Rb₂PdH₆ in Fm3̄m, Cs_Rb, 1 in 8 by HSE06 hybrid DFT -> computed largest energy gap near the Fermi level 4.430 eV, computed energy of the lowest unoccupied state relative to the highest occupied state 4.430 eV
MgCd6ZnSe8 in P-42m by HSE06 hybrid DFT -> computed largest energy gap near the Fermi level 1.809 eV, computed energy of the lowest unoccupied state relative to the highest occupied state 1.809 eV